{"compound": "amorphous In-Ga-Zn oxide (In:Ga:Zn = 2:1:1)", "system": "Ga atom (bonded to 4 O; to 5 O without the defect; 2.21 Å from the defect) at an O vacancy (charge +2; the missing O was bonded to 1 In and 2 Ga; nearest metals Ga at 1.7 Å, Ga at 2.2 Å, In at 2.3 Å, Zn at 3.1 Å and In at 3.3 Å)", "method": "LAK on r²SCAN geometries", "remark": "such values missed their lab check; a learned potential made the glass; includes a lasting rearrangement of the glass; the sign means little, as η is near 1", "gallium-71 quadrupolar coupling C_Q [MHz]": -13.7}
{"compound": "an extra Sc atom in amorphous Si2N2O", "system": "charge +2, mean over cells' lowest sites", "method": "DFT (r2SCAN)", "remark": "this method missed its lab check; a learned potential made the glass; charge or spin leaves the guest in some cells; the guest binds to a flaw of the glass in some cells", "shortest Sc–X distance (X = any atom) [Å]": 1.95}